DFT results

CuNO3 (R-3c), Ag substituting for Cu, 1 in 8 | DFT (PBEsol) | median energy of the optical transitions: 1.481 eV